DFT results

At the r2SCAN on r2SCAN+rVV10 geometries level, a substrate-free Hf<sub>0.5</sub>Zr<sub>0.5</sub>O<sub>2</sub> film with a thickness of 6 cation layers, cut parallel to the (010) plane of the polar Pca21 crystal (spontaneous polarization along c, Hf/Zr/Hf/Zr plane sequence, top and bottom surfaces each with 3 H<sub>2</sub>O added per 27 Å²) (remark: not checked against measurements) shows an energy relative to the bulk monoclinic (P21/c) phase and free H2O at 0 K of -88.5 meV per cation.